DFT-LDA gives 1T-HfTe2 (P-3m1) (at 0.5 GPa) a V/N of 27.2 Å³/atom. MACE-MPA-0 (machine-learned potential) predicts that InGa5As6 (P31m) (+1.5% uniaxial strain along [11-20]) has a V/N of 24.9 Å³/atom.